Calculated properties

r2SCAN+rVV10 predicts that C₉H₁₄Cl₃HgN in Ama2 has a mean atoms-in-molecules (AIM) charge on N of -1.05 e, a mean atoms-in-molecules (AIM) charge on H of 0.08 e, a mean atoms-in-molecules (AIM) charge on Hg of 0.87 e, a mean atoms-in-molecules (AIM) charge on C of 0.09 e and a mean atoms-in-molecules (AIM) charge on Cl of -0.57 e. DFT (r2SCAN) predicts that intermetallic BaPd₂In in Pmmn has a mean atoms-in-molecules (AIM) charge on Ba of 1.28 e, a mean atoms-in-molecules (AIM) charge on Pd of -0.76 e and a mean atoms-in-molecules (AIM) charge on In of 0.23 e. DFT (r2SCAN) gives the silver bismuth selenide Ag₅BiSe₅ in C2/m a mean atoms-in-molecules (AIM) charge on Ag of 0.37 e, a mean atoms-in-molecules (AIM) charge on Bi of 1.16 e and a mean atoms-in-molecules (AIM) charge on Se of -0.61 e. r2SCAN+U predicts that LiAg2PuO4 in P2/m has a mean atoms-in-molecules (AIM) charge on Li of 0.91 e, a mean atoms-in-molecules (AIM) charge on Ag of 0.53 e, a mean atoms-in-molecules (AIM) charge on Pu of 2.54 e and a mean atoms-in-molecules (AIM) charge on O of -1.13 e. DFT (r2SCAN) gives Y₅O₄F₇ in Aea2 a mean atoms-in-molecules (AIM) charge on Y of 2.31 e, a mean atoms-in-molecules (AIM) charge on O of -1.43 e and a mean atoms-in-molecules (AIM) charge on F of -0.84 e. DFT (r2SCAN) gives intermetallic Y₆Pd₁₃Al₄ in Im-3m a mean atoms-in-molecules (AIM) charge on Y of 1.75 e, a mean atoms-in-molecules (AIM) charge on Pd of -1.26 e and a mean atoms-in-molecules (AIM) charge on Al of 1.49 e. r2SCAN+rVV10 predicts that LaPoCl in P4/nmm has a mean atoms-in-molecules (AIM) charge on La of 1.82 e, a mean atoms-in-molecules (AIM) charge on Po of -1.05 e and a mean atoms-in-molecules (AIM) charge on Cl of -0.78 e. DFT (r2SCAN) predicts that LiWSbO₆ in Pbcn has a mean atoms-in-molecules (AIM) charge on Li of 0.92 e, a mean atoms-in-molecules (AIM) charge on W of 3.03 e, a mean atoms-in-molecules (AIM) charge on Sb of 3.11 e and a mean atoms-in-molecules (AIM) charge on O of -1.18 e. DFT (r2SCAN) predicts that the scandium vanadium indium carbide Sc₂VInC in P4/mmm has a mean atoms-in-molecules (AIM) charge on Sc of 1.55 e, a mean atoms-in-molecules (AIM) charge on V of 0.80 e, a mean atoms-in-molecules (AIM) charge on In of -1.66 e and a mean atoms-in-molecules (AIM) charge on C of -2.24 e. r2SCAN+rVV10 predicts that the rubidium barium lead antimonide Rb₂BaPbSb₂ in Pmc2₁ has a mean atoms-in-molecules (AIM) charge on Rb of 0.71 e, a mean atoms-in-molecules (AIM) charge on Ba of 1.28 e, a mean atoms-in-molecules (AIM) charge on Pb of -0.02 e and a mean atoms-in-molecules (AIM) charge on Sb of -1.34 e. r2SCAN+U predicts that the beryllium manganese protactinium oxide BeMnPaO₅ in C2/c has a mean atoms-in-molecules (AIM) charge on Be of 1.76 e, a mean atoms-in-molecules (AIM) charge on Mn of 1.83 e, a mean atoms-in-molecules (AIM) charge on Pa of 3.04 e and a mean atoms-in-molecules (AIM) charge on O of -1.33 e. r2SCAN+rVV10 gives Tl₃Bi₂Cl₆F₃ in P321 a mean atoms-in-molecules (AIM) charge on Tl of 0.79 e, a mean atoms-in-molecules (AIM) charge on Bi of 1.94 e, a mean atoms-in-molecules (AIM) charge on Cl of -0.64 e and a mean atoms-in-molecules (AIM) charge on F of -0.80 e. DFT (r2SCAN) predicts that the rubidium gold fluoride Rb₅AuF₈ in I-4 has a mean atoms-in-molecules (AIM) charge on Rb of 0.89 e, a mean atoms-in-molecules (AIM) charge on Au of 1.51 e and a mean atoms-in-molecules (AIM) charge on F of -0.75 e. DFT (r2SCAN) gives the barium tin oxide Ba₃SnO₄ in Pmn2₁ a mean atoms-in-molecules (AIM) charge on Ba of 1.51 e, a mean atoms-in-molecules (AIM) charge on Sn of 1.18 e and a mean atoms-in-molecules (AIM) charge on O of -1.43 e. r2SCAN+rVV10 predicts that Tl2ZrI5Cl in I4mm has a mean atoms-in-molecules (AIM) charge on Tl of 0.71 e, a mean atoms-in-molecules (AIM) charge on Zr of 2.12 e, a mean atoms-in-molecules (AIM) charge on I of -0.57 e and a mean atoms-in-molecules (AIM) charge on Cl of -0.68 e. DFT (r2SCAN) gives sodalite-type strontium sulfoaluminate in I-43m a mean atoms-in-molecules (AIM) charge on Sr of 1.68 e, a mean atoms-in-molecules (AIM) charge on Al of 2.57 e, a mean atoms-in-molecules (AIM) charge on S of 4.10 e and a mean atoms-in-molecules (AIM) charge on O of -1.64 e.